Computed values

We ran DFT-r2SCAN on monoclinic La<sub>2</sub>PtSi (P2<sub>1</sub>/m) and found that its reflectance (450 nm) is 42 %, its reflectance (550 nm) is 46 %, its reflectance (633 nm) is 49 % and its reflectance (650 nm) is 50 %.

When tetragonal Sc<sub>2</sub>Mg<sub>2</sub>AgAu<sub>2</sub>Zn (P-4m2) is calculated with DFT-r2SCAN, the reflectance (450 nm) is 36 %, the reflectance (550 nm) is 48 %, the reflectance (633 nm) is 59 % and the reflectance (650 nm) is 62 %.

We ran DFT-r2SCAN on Sc2PdCuIn4 (Amm2) and found that its reflectance (450 nm) is 48 %, its reflectance (550 nm) is 51 %, its reflectance (633 nm) is 54 % and its reflectance (650 nm) is 55 %.

We ran DFT-r2SCAN on hexagonal BaSr<sub>2</sub>In<sub>6</sub> (P6/mmm) and found that its reflectance (450 nm) is 49 %, its reflectance (550 nm) is 40 %, its reflectance (633 nm) is 50 % and its reflectance (650 nm) is 51 %.

We ran DFT-r2SCAN on tetragonal Cu<sub>4</sub>Zn<sub>5</sub> (I4/mmm) and found that its reflectance (450 nm) is 63 %, its reflectance (550 nm) is 66 %, its reflectance (633 nm) is 68 % and its reflectance (650 nm) is 68 %.

When tetragonal Hf<sub>4</sub>CuAg (P4/mmm) is calculated with DFT-r2SCAN, the reflectance (450 nm) is 54 %, the reflectance (550 nm) is 51 %, the reflectance (633 nm) is 51 % and the reflectance (650 nm) is 51 %.

When NbPd5Pt6 (Immm) is calculated with DFT-r2SCAN, the reflectance (450 nm) is 66 %, the reflectance (550 nm) is 69 %, the reflectance (633 nm) is 69 % and the reflectance (650 nm) is 70 %.

We ran r2SCAN+rVV10 on Tl3CuTe2Se6 (C2/m) and found that its reflectance (450 nm) is 60 %, its reflectance (550 nm) is 58 %, its reflectance (633 nm) is 59 % and its reflectance (650 nm) is 60 %.

We ran DFT-r2SCAN on monoclinic Pt<sub>3</sub>CuSn (C2/c) and found that its reflectance (450 nm) is 48 %, its reflectance (550 nm) is 55 %, its reflectance (633 nm) is 59 % and its reflectance (650 nm) is 60 %.

When orthorhombic Rh<sub>5</sub>Be<sub>6</sub>Zn (Immm) is calculated with DFT-r2SCAN, the reflectance (450 nm) is 52 %, the reflectance (550 nm) is 51 %, the reflectance (633 nm) is 51 % and the reflectance (650 nm) is 51 %.

We ran DFT-r2SCAN on Ti5VC6 (C2/m) and found that its reflectance (450 nm) is 52 %, its reflectance (550 nm) is 48 %, its reflectance (633 nm) is 48 % and its reflectance (650 nm) is 48 %.

When rhombohedral BaSrNiCu (R3m) is calculated with r2SCAN+rVV10, the reflectance (450 nm) is 48 %, the reflectance (550 nm) is 51 %, the reflectance (633 nm) is 47 % and the reflectance (650 nm) is 45 %.

We ran DFT-r2SCAN on tetragonal SrPt<sub>2</sub>SnSb (P4/nmm) and found that its reflectance (450 nm) is 38 %, its reflectance (550 nm) is 58 %, its reflectance (633 nm) is 56 % and its reflectance (650 nm) is 58 %.

We ran DFT-r2SCAN on tetragonal Y<sub>2</sub>Ge<sub>2</sub>Bi (P4/mbm) and found that its reflectance (450 nm) is 47 %, its reflectance (550 nm) is 56 %, its reflectance (633 nm) is 51 % and its reflectance (650 nm) is 51 %.

We ran DFT-r2SCAN on rhombohedral Sc<sub>4</sub>NiCu<sub>2</sub>Zn (R-3m) and found that its reflectance (450 nm) is 37 %, its reflectance (550 nm) is 40 %, its reflectance (633 nm) is 41 % and its reflectance (650 nm) is 42 %.

We ran DFT-r2SCAN on cubic Ra<sub>2</sub>BiIrO<sub>6</sub> (Fm-3m) and found that its reflectance (450 nm) is 32 %, its reflectance (550 nm) is 27 %, its reflectance (633 nm) is 23 % and its reflectance (650 nm) is 22 %.

When DyAu2Al2 (P4/nmm, tetragonal) is calculated with DFT-r2SCAN, the reflectance (450 nm) is 47 %, the reflectance (550 nm) is 47 %, the reflectance (633 nm) is 58 % and the reflectance (650 nm) is 60 %.

When TaPd7 (I4/mmm) is calculated with DFT-r2SCAN, the reflectance (450 nm) is 58 %, the reflectance (550 nm) is 63 %, the reflectance (633 nm) is 67 % and the reflectance (650 nm) is 68 %.

We ran DFT-r2SCAN on tetragonal BaSr<sub>2</sub>Mg<sub>3</sub> (P4/mmm) and found that its reflectance (450 nm) is 57 %, its reflectance (550 nm) is 57 %, its reflectance (633 nm) is 52 % and its reflectance (650 nm) is 51 %.

When W2GaSi3 (P4mm) is calculated with DFT-r2SCAN, the reflectance (450 nm) is 47 %, the reflectance (550 nm) is 45 %, the reflectance (633 nm) is 40 % and the reflectance (650 nm) is 39 %.

When cubic LuPu<sub>2</sub>O<sub>4</sub> (Fd-3m) is calculated with r2SCAN+U, the reflectance (450 nm) is 13 %, the reflectance (550 nm) is 18 %, the reflectance (633 nm) is 18 % and the reflectance (650 nm) is 20 %.

We ran DFT-r2SCAN on rhombohedral Ca<sub>3</sub>Pd<sub>8</sub>In (R3m) and found that its reflectance (450 nm) is 55 %, its reflectance (550 nm) is 56 %, its reflectance (633 nm) is 62 % and its reflectance (650 nm) is 63 %.

We ran DFT-r2SCAN on tetragonal Rh<sub>3</sub>Sn (I4/mmm) and found that its reflectance (450 nm) is 63 %, its reflectance (550 nm) is 66 %, its reflectance (633 nm) is 66 % and its reflectance (650 nm) is 66 %.

We ran DFT-r2SCAN on orthorhombic Zr<sub>4</sub>PtGa<sub>3</sub> (Pmm2) and found that its reflectance (450 nm) is 43 %, its reflectance (550 nm) is 49 %, its reflectance (633 nm) is 52 % and its reflectance (650 nm) is 53 %.

We ran r2SCAN+rVV10 on tetragonal Sr<sub>2</sub>IrSbN (P4/mmm) and found that its reflectance (450 nm) is 40 %, its reflectance (550 nm) is 47 %, its reflectance (633 nm) is 49 % and its reflectance (650 nm) is 50 %.

When tetragonal Ti<sub>4</sub>InGe<sub>7</sub> (I-4m2) is calculated with DFT-r2SCAN, the reflectance (450 nm) is 55 %, the reflectance (550 nm) is 56 %, the reflectance (633 nm) is 55 % and the reflectance (650 nm) is 55 %.

We ran DFT-r2SCAN on cubic TaFe<sub>2</sub>Zn (Fm-3m) and found that its reflectance (450 nm) is 46 %, its reflectance (550 nm) is 48 %, its reflectance (633 nm) is 52 % and its reflectance (650 nm) is 53 %.

We ran DFT-r2SCAN on orthorhombic SrAu<sub>2</sub>Zn (Pnma) and found that its reflectance (450 nm) is 56 %, its reflectance (550 nm) is 60 %, its reflectance (633 nm) is 61 % and its reflectance (650 nm) is 61 %.

We ran DFT-r2SCAN on cubic Pd<sub>6</sub>Ag<sub>2</sub>S (Fm-3m) and found that its reflectance (450 nm) is 41 %, its reflectance (550 nm) is 41 %, its reflectance (633 nm) is 44 % and its reflectance (650 nm) is 46 %.

We ran DFT-r2SCAN on Cu2Ag7 (I4/mmm) and found that its reflectance (450 nm) is 69 %, its reflectance (550 nm) is 86 %, its reflectance (633 nm) is 94 % and its reflectance (650 nm) is 95 %.

When tetragonal Ca<sub>2</sub>Pt<sub>4</sub>Ge<sub>3</sub>Bi (P-4m2) is calculated with DFT-r2SCAN, the reflectance (450 nm) is 37 %, the reflectance (550 nm) is 53 %, the reflectance (633 nm) is 62 % and the reflectance (650 nm) is 63 %.

When Mg2IrSn2 (C2/m) is calculated with DFT-r2SCAN, the reflectance (450 nm) is 47 %, the reflectance (550 nm) is 46 %, the reflectance (633 nm) is 51 % and the reflectance (650 nm) is 52 %.